First-principles data

At the r2SCAN+SOC level, PtAu5Zn2 in R3m (middle pair) (remark: doubtful) shows a density of states within about 0.4 eV of the Fermi level of 0.333 states/eV per atom.